DFT results

When hexagonal ReB2(10-10) surface (7.6 Å thick film) is calculated with PBE, the computed band-gap energy is 0.00 eV.
When a neutral Al-site vacancy in α-AlNaO2 (28-atom supercell, +1.2% in-plane biaxial strain, (0001)-oriented in the ordered crystal's frame, pure-element reservoirs) is calculated with RPBE (remark: doubtful: it includes the strain energy of another functional's geometry), the formation energy E_f is 10.84 eV.
When Fe2MoB4(001) surface (Immm) (6.3 Å thick film) is calculated with WC, the average DOS within approximately ±0.2 eV of the Fermi level is 0.500 states/eV per atom, the spin polarization P close to the Fermi level is -30.09 % and the maximum local spin moment is 1.774 μ_B.
When hexagonal CdTe(10-10) surface (8.1 Å thick film) is calculated with PW91, the electron affinity χ is 3.82 eV. As measured, CdTe (zinc blende, F-43m) has an electron affinity of 4.28 eV (300 K).
When a free-standing 2D crystal of GeSb2SeTe3 (R3m) (1 layer thick) is calculated with r2SCAN (remark: doubtful), the E_vac − E_VBM is 4.49 eV.
We ran SCAN on AlScTl2F8 (I4/mmm) (remark: doubtful: it includes the strain energy of another functional's geometry) and found that its ΔE_f is -3.33 eV atom⁻¹.
When ZnMgSe2(11-20) surface (R3m) (4.0 Å thick film) is calculated with HSE06@PBE, the computed lowest direct bandgap is 3.747 eV.
When As substituting for Se (site 1 of 2) in 4Hb-TaSe2 (P63/mmc) (1 in 24) is calculated with PBE+D3(BJ), the average DOS within approximately ±0.4 eV of the Fermi level is 0.527 states/eV per atom.